* SiO2 on Si(001) (model 3), Si atom (bonded to 2 O at 1.64 Å and 2 Si at 2.33 to 2.35 Å; 0.6 Å from the defect's centre; 0.9 Å into the Si from the interface) at a regular Si-Si bond with added F (charge +1; 0.6 Å into the Si from the interface) in a stack: HSE06 ΔSCF (remark: atoms' shifts narrowly missed their lab check; one small model of the interface; the passivant doesn't stay bonded at the defect; the named bond stays whole, and another breaks; the frozen core made Si's shifts 12% too large in test molecules) Si 2p core-level shift relative to the mean binding energy inside defect-free Si 2.22 eV